Computed values

r²SCAN gives U2N2Te (I4/mmm, tetragonal) a net magnetic moment μ of 0.8 Bohr magnetons per atom.
r²SCAN+rVV10 predicts that NaBr2Cl6 (C2/c, monoclinic) has a net magnetic moment μ of 0.0 Bohr magnetons per atom.
r²SCAN+U predicts that PuCoAcO6 (C2, monoclinic) has a net magnetic moment μ of 0.0 Bohr magnetons per atom.
r²SCAN gives Ba7Bi(BO3)6 (R-3) a net magnetic moment μ of 0.0 Bohr magnetons per atom.
r²SCAN gives La2RhAl4Ge2 (I4/mmm) a net magnetic moment μ of 0.0 Bohr magnetons per atom.
r²SCAN+U+rVV10 gives CoCO5 (P1, triclinic) a net magnetic moment μ of 0.1 Bohr magnetons per atom.
r²SCAN+U gives Sr3Mn2WO9 (C2/c) a net magnetic moment μ of 0.5 Bohr magnetons per atom.
rVV10 predicts that alpha-Li2IrO3 (C2/m) has a net magnetic moment μ of 0.0 Bohr magnetons per atom.
r²SCAN+rVV10 gives BiBa8P4 (F-43m, cubic) a net magnetic moment μ of 0.0 Bohr magnetons per atom.
r²SCAN+rVV10 predicts that Ba3PdBi (P21/m) has a net magnetic moment μ of 0.0 Bohr magnetons per atom.
r²SCAN gives PtNb (Pmma, orthorhombic) a net magnetic moment μ of 0.0 Bohr magnetons per atom.
r²SCAN+rVV10 predicts that IrSrBa2 (Cmmm, orthorhombic) has a net magnetic moment μ of 0.0 Bohr magnetons per atom.
r²SCAN+rVV10 gives Ba5P2O (Pnma, orthorhombic) a net magnetic moment μ of 0.0 Bohr magnetons per atom.
r²SCAN gives Ca8PN4 (F-43m, cubic) a net magnetic moment μ of 0.0 Bohr magnetons per atom.